Calculated properties

| compound | case | method | d_min(O_molecule–Ti_surface) [Å] | d_min(C_molecule–Ti_surface) [Å] | precursor Ru height above the top non-hydrogen atom of the undisturbed layer [Å] | net QTAIM (Bader) charge of the adsorbed species [e] |
|---|---|---|---|---|---|---|
| clean TiN(100) | tricarbonyl(trimethylenemethane)ruthenium adsorbed on a full inhibitor layer of pentanenitrile (bound by BuCN → C5H8N* + ½ H2; 2.8 per nm²), less one molecule per cell,, surface cell area 1.78 nm² | r2SCAN+rVV10 | 2.15 | 2.16 | -1.5 | -1.11 |